InAlAsSb (space group Cm), neutral In vacancy (next to 3 As and 1 Sb), 32-atom cell, from the pure elements by r2SCAN (remark: doubtful) → formation energy 3.4 eV
Sr2LaRh4Sb3 (space group P-4m2), neutral V_Sb center (4-fold site), relative to the pure elements, supercell of 30 atoms by r2SCAN+SOC (remark: doubtful: it includes the strain energy of another functional's geometry) → formation energy 3.2 eV
Ag14GaSn (space group Amm2), neutral Ag vacancy (site 2 of 7), 32-atom cell, from the pure elements by LDA (remark: doubtful: it includes the strain energy of another functional's geometry) → formation energy 1.3 eV
Ti2VO6 (space group P42/mnm), neutral Vac_O center (site 1 of 2), relative to the pure elements, supercell of 36 atoms by PBEsol → formation energy 3.7 eV
MgTa3Fe8 (space group P3m1), neutral V_Ta center (next to 12 Fe, 1 Mg and 3 Ta), relative to the pure elements, supercell of 36 atoms by PBEsol (remark: doubtful: the cells may be in different spin or electronic states, so their differences needn't come from the stated change) → formation energy 3.5 eV
Y6ScAlN8 (space group R-3m), neutral V_Y center (site 3 of 3), relative to the pure elements, supercell of 48 atoms by TM (remark: doubtful: it includes the strain energy of another functional's geometry) → formation energy 8.5 eV
Ta4Nb (space group I4/m), neutral Ta_Nb center, Nb-rich limit, 25-atom supercell by PBEsol → formation energy 0.0 eV
Ba2GaNbO6 (space group P4/mmm), neutral V_Nb center, relative to the pure elements, supercell of 40 atoms by r2SCAN-L (remark: doubtful: it includes the strain energy of another functional's geometry) → formation energy 15.0 eV